Simulation summary

[rVV10] TiPtS2Se2 [P3m1]: lowest optical phonon frequency at Γ (imaginary shown as negative) = 31.10 cm⁻¹
[DFT-PBEsol] rubidium gallium chloride (RbGaCl₃) [C2/m, No. 12]: B0 = 8 GPa
[DFT (LDA)] intermetallic CoNi₃Ag₂ [P2/m, No. 10], on the lattice of CoNi3Cu2: total magnetic moment per atom = 0.5 μ_B/atom
[PET-OMat-S (machine-learned potential)] MgGeBi₂ [I4̄2d, No. 122]: B0 = 34 GPa
[rev-vdW-DF2] TaS2H [R3m] (remark: without LO-TO splitting): maximum zone-center phonon frequency (no LO-TO splitting) = 1473 cm⁻¹
[HSE12s+SOC] I₂Br [C2, No. 5], +3% uniaxial strain along [010]: calculated lowest direct band-gap energy E_dir = 2.120 eV
[DFT (LDA)] silver nickel phosphide (AgNiP) [F4̄3m, No. 216], on the lattice of CuNiP: total magnetic moment per atom = 0.0 μ_B/atom
[AM05] intermetallic ZrRuZn₂ [P4/mmm, No. 123]: mean density of states in a window of roughly ±0.2 eV centred on EF = 0.576 states/eV per atom, Fermi-surface average of vF = 4.879 10⁵ m/s
[DFT-HSE06] WMoPt4 [P4/mmm], +2.4% uniaxial strain along [001], other dimensions held (remark: without LO-TO splitting): maximum zone-center phonon frequency (no LO-TO splitting) = 232 cm⁻¹
[r²SCAN+rVV10] intermetallic HfPtPdAu [I4̄m2, No. 119]: average volume per atom = 16 Å³ per atom
[DFT-HSE06] SrCaY2Au4Zn4 [C2/m], +1.2% biaxial strain in the (001) plane (remark: doubtful: the average over energy may be far from the value at the Fermi level itself, and can even change the other way): mean density of states in a window of roughly ±0.4 eV centred on EF = 0.524 states/eV per atom
[DFT-r2SCAN] intermetallic BaPdZn₂ [R3̄m, No. 166]: ρ(300 K) = 31 μΩ-cm
[GAM] WTi5C4Si2 [P3m1]: mean density of states in a window of roughly ±0.4 eV centred on EF = 0.302 states/eV per atom
[DFT-PBEsol] intermetallic Mg₂Y₃Lu [P4/mmm, No. 123]: C33 = 46.00 GPa, C44 = 38.57 GPa, Poisson's ratio (Hill) = 0.286, polycrystalline P-wave velocity = 3.795 km s⁻¹, S-wave velocity of the polycrystalline material = 2.078 km s⁻¹, ΘD (elastic) = 228.5 K
[AM05+SOC] intermetallic PtCu [Pm3̄m, No. 221]: mean density of states in a window of roughly ±0.2 eV centred on EF = 1.154 states/eV per atom, Fermi-surface average of vF = 2.834 10⁵ m/s
[DFT-HSE06] barium gallium aluminum silicide (Ba₂Ga₂AlSi) [P4̄m2, No. 115]: calculated Eg = 0.0 eV